DFT results

According to LAK with a full core hole on r²SCAN geometries, an O atom (neighbours Ga at 1.89 Å (which has 5 O), Ga at 1.94 Å (5 O), In at 2.05 Å (6 O)) in amorphous In-Ga-Zn oxide (In:Ga:Zn = 2:1:1) (defect-free, quenched sample 4, 1 eV broadening, energy scale calibrated to ZnO's measured peak) (remark: not checked against measurements; a learned potential made the glass) has a X-ray absorption cross-section σ at O K-edge peak 1 of 3 of 0.83 Mb, an O K-edge XANES peak height (absolute cross section, 2nd of 3 peaks) of 0.85 Mb and an O K-edge XAS peak height (absolute cross section, 3rd of 3 peaks) of 0.46 Mb.
At the r²SCAN with half a core hole level, an O atom (neighbours Ga at 1.84 Å (which has 4 O), In at 2.21 Å (6 O), In at 2.36 Å (5 O)) in amorphous In-Ga-Zn oxide (In:Ga:Zn = 5:1:6) (defect-free, quenched sample 3, 1 eV broadening, energy scale calibrated to ZnO's measured peak) (remark: not checked against measurements; a learned potential made the glass) shows a X-ray absorption cross-section σ at O K-edge peak 1 of 3 of 0.98 Mb, an O K-edge XANES peak height (absolute cross section, 2nd of 3 peaks) of 1.02 Mb and an O K-edge XAS peak height (absolute cross section, 3rd of 3 peaks) of 0.75 Mb.
At the r²SCAN with a full core hole level, an O atom (neighbours In at 2.12 Å (which has 5 O), In at 2.15 Å (6 O), In at 2.19 Å (5 O), In at 2.20 Å (5 O)) in In2O3 in the amorphous state (defect-free quenched configuration #4, spectral broadening 1 eV, measured ZnO peak used as the energy calibration standard) (remark: not checked against measurements; a learned potential made the glass) shows a X-ray absorption cross-section σ at O K-edge peak 1 of 3 of 1.26 Mb, an O K-edge XANES peak height (absolute cross section, 2nd of 3 peaks) of 0.62 Mb and an O K-edge XAS peak height (absolute cross section, 3rd of 3 peaks) of 0.68 Mb.
At the r²SCAN with half a core hole level, an O atom (of a hydroxyl; neighbours Zn at 2.02 Å (which has 4 O), Ga at 2.16 Å (5 O), In at 2.32 Å (6 O); H at 0.991 Å; 0.99 Å from the defect) at interstitial H (charge +1; as a hydroxyl; nearest metals Zn at 2.4 Å, Zn at 2.5 Å, In at 2.6 Å, Ga at 2.9 Å and In at 3.0 Å) in non-crystalline InGaZnO4 formed by cooling at 3 kelvin per picosecond (1 eV broadening, energies calibrated against the measured ZnO peak) (remark: not checked against measurements; a learned potential made the glass; includes a lasting rearrangement of the glass) shows a X-ray absorption cross-section σ at O K-edge peak 1 of 2 of 1.07 Mb and an O K-edge XANES peak height (absolute cross section, 2nd of 2 peaks) of 1.48 Mb.
According to r²SCAN with half a core hole, an O atom (neighbours In at 2.10 Å (which has 5 O), In at 2.11 Å (6 O), In at 2.15 Å (6 O)) in amorphous In-Ga-Zn-O (In:Ga:Zn = 5:1:3) (defect-free quenched configuration #1, spectral broadening 1 eV, measured ZnO peak used as the energy calibration standard) (remark: not checked against measurements; a learned potential made the glass) has a X-ray absorption cross-section σ at O K-edge peak 1 of 5 of 0.95 Mb, an O K-edge XANES peak height (absolute cross section, 2nd of 5 peaks) of 0.86 Mb, an O K-edge XAS peak height (absolute cross section, 3rd of 5 peaks) of 1.02 Mb, a cross section at the 4th of 5 maxima in the O K-edge XANES of 0.47 Mb and a cross section at the 5th of 5 maxima in the O K-edge XANES of 0.42 Mb.
At the r²SCAN with half a core hole level, an O atom (neighbours Zn at 1.95 Å (which has 4 O), In at 2.03 Å (5 O), In at 2.09 Å (5 O)) in amorphous In-Ga-Zn-O (In:Ga:Zn = 3:1:2) (defect-free quenched model 4 in its rearranged, lower-energy state, convolved with a 1 eV broadening function, energy axis calibrated on the observed ZnO peak) (remark: not checked against measurements; a learned potential made the glass) shows a X-ray absorption cross-section σ at O K-edge peak 1 of 4 of 0.99 Mb, an O K-edge XANES peak height (absolute cross section, 2nd of 4 peaks) of 1.16 Mb, an O K-edge XAS peak height (absolute cross section, 3rd of 4 peaks) of 0.58 Mb and a cross section at the 4th of 4 maxima in the O K-edge XANES of 0.52 Mb.
At the r²SCAN with a full core hole level, an O atom (of a hydroxyl; neighbours In at 2.19 Å (which has 6 O), In at 2.20 Å (6 O); H at 0.983 Å; 0.98 Å from the defect) at interstitial H (charge +1; as a hydroxyl; nearest metals In at 2.4 Å, In at 2.8 Å, In at 2.8 Å, In at 2.9 Å and Ga at 3.0 Å) in amorphous In-Ga-Zn-O (In:Ga:Zn = 4:1:1) (1 eV broadening, energies calibrated against the measured ZnO peak) (remark: not checked against measurements; a learned potential made the glass) shows a X-ray absorption cross-section σ at O K-edge peak 1 of 3 of 0.72 Mb, an O K-edge XANES peak height (absolute cross section, 2nd of 3 peaks) of 0.80 Mb and an O K-edge XAS peak height (absolute cross section, 3rd of 3 peaks) of 1.31 Mb.
At the r²SCAN with half a core hole level, an O atom (of a hydroxyl; neighbours Zn at 1.96 Å (which has 5 O), Zn at 2.05 Å (4 O), In at 2.25 Å (5 O); H at 0.976 Å; 0.98 Å from the defect) at interstitial H (charge +1; as a hydroxyl; nearest metals Zn at 2.3 Å, Zn at 2.5 Å, In at 2.7 Å, Zn at 2.7 Å and In at 2.9 Å) in non-crystalline In-Zn oxide of metal composition In:Zn = 1:1 (1 eV broadening, energies calibrated against the measured ZnO peak) (remark: not checked against measurements; a learned potential made the glass; includes a lasting rearrangement of the glass) shows a X-ray absorption cross-section σ at O K-edge peak 1 of 3 of 1.43 Mb, an O K-edge XANES peak height (absolute cross section, 2nd of 3 peaks) of 0.64 Mb and an O K-edge XAS peak height (absolute cross section, 3rd of 3 peaks) of 0.43 Mb.